When the etch step (*O)3Si(NH2) + HCl(g) → (*O)3SiCl + NH3(g) (HCl replacing NH2) on α-cristobalite SiO2(101) with 4.9 NH2 per nm² (1.63 nm² cell) is calculated with r²SCAN+rVV10 (remark: the surface is metastable, as it has a lower form), the E_HOMO (slab, before reaction, vs. vacuum) is -5.93 eV, the lowest unoccupied level of the slab relative to the vacuum level before reaction is -0.50 eV, the position of the slab's highest occupied electronic level after the step and loss of any gaseous product (vacuum level set to zero) is -5.96 eV and the lowest unoccupied orbital energy ε_LUMO of the slab relative to E_vac (post-step, any volatile product removed) is -0.74 eV.
We ran r²SCAN+rVV10 on the etch step Cl2(g) → Cl (on a further Ge) + Cl (on the site's neighbour Ge), with the surface's Ge-Ge and Ge-Ge parted, and Ge-H formed (the first reaction of Cl2 near the Ge-Ge back bond of (*Ge)3GeH) on Ge(111) surface with each topmost Ge atom bonded to one H atom (1.25 nm² slab model) (remark: its k-points omit Γ, so the gap may be too wide) and found that its E_HOMO (slab, before reaction, vs. vacuum) is -4.69 eV and its lowest unoccupied level of the slab relative to the vacuum level before reaction is -3.21 eV.
When the etch step *GaCl2 + Cl2(g) → *GaCl2-Cl + Cl (on 1 P), where Cl is shared with Ga (Cl2 splitting its Cl-Cl bond; once the site has reacted with 2 Cl2) on (110) face of GaP with no preadsorbed species (1.25 nm² slab model) is calculated with r²SCAN+rVV10 (remark: its k-points omit Γ, so the gap may be too wide), the E_HOMO (slab, before reaction, vs. vacuum) is -6.40 eV and the lowest unoccupied level of the slab relative to the vacuum level before reaction is -4.57 eV.
When the etch step *YF3 + *O + HF(g) + HF(g) → *YF3-F + *O-H + HF(g) (HF splitting its H-F bond over YF3 and O, with a second HF as the proton's relay) on fluorinated bixbyite Y2O3(111), with 9.3 F per nm² (1.94 nm² cell) is calculated with r²SCAN+rVV10 (remark: one edge is a state of the slab's back; the surface has many forms, and lower ones may exist), the E_HOMO (slab, before reaction, vs. vacuum) is -5.62 eV, the lowest unoccupied level of the slab relative to the vacuum level before reaction is -2.05 eV, the position of the slab's highest occupied electronic level after the step and loss of any gaseous product (vacuum level set to zero) is -5.79 eV and the lowest unoccupied orbital energy ε_LUMO of the slab relative to E_vac (post-step, any volatile product removed) is -2.21 eV.
When the etch step NF3(g) → F (on 1 Zn) + F (on 2 Zn) + NF (on 1 O), with the surface's Zn-O formed, and Zn-O parted (NF3 breaking its N-F bond) on pristine (10-10) facet of hexagonal wurtzite ZnO (1.34 nm² slab model) is calculated with r²SCAN+rVV10, the E_HOMO (slab, before reaction, vs. vacuum) is -5.91 eV, the lowest unoccupied level of the slab relative to the vacuum level before reaction is -4.68 eV and the Δμ⊥ per cell (initial surface → TS, outward positive) is 0.03 e Å.
We ran r²SCAN+rVV10 on the reaction Ga-N-H* + TaCl5 → Ga-N-TaCl4* + HCl (next cycle's ligand exchange; following N-H* + GaMe3 → N-GaMe2* + CH4 and then N-GaMe2* + NH3 → N-GaMe(NH2)* + CH4 and then N-GaMe(NH2)* + NH3 → N-Ga(NH2)2* + CH4; the grafted Ga is bonded to one N and one NH2 of the surface) on β-Si3N4(0001) slab with 6.0 NH2 and 6.0 NH surface sites per nm² (lateral cell size 1.50 nm²) and found that its pre-reaction HOMO level of the slab relative to E_vac is -4.49 eV, its slab LUMO energy relative to vacuum before the reaction step is -0.75 eV, its ε_HOMO of the product slab relative to the vacuum level after removal of any volatile product is -6.23 eV and its lowest unoccupied orbital energy of the slab on the vacuum scale after the step, once any gaseous product has left is -3.83 eV.
We ran r²SCAN+rVV10 on the etch step *NH + HI(g) → I (held as an anion, near the surface but with no covalent bond to it) + *NH-H (HI splitting its H-I bond) on AlN(10-10) surface with one NH2 on every surface Al atom and one H on every surface N atom (0.93 nm² slab model) and found that its E_HOMO (slab, before reaction, vs. vacuum) is -5.28 eV and its lowest unoccupied level of the slab relative to the vacuum level before reaction is -1.14 eV.
When the etch step (*Si)2(*SiH)SiH → the surface without it + SiH2(g) (SiH2 leaving, with its neighbour's H) on dimerized Si(100)-(2×1) with one terminal Si-H bond per dimer atom (1.18 nm² slab model) is calculated with r²SCAN+rVV10 (remark: for the first to leave a perfect terrace; its k-points omit Γ, so the gap may be too wide), the position of the slab's highest occupied electronic level after the step and loss of any gaseous product (vacuum level set to zero) is -5.16 eV and the lowest unoccupied orbital energy ε_LUMO of the slab relative to E_vac (post-step, any volatile product removed) is -4.44 eV.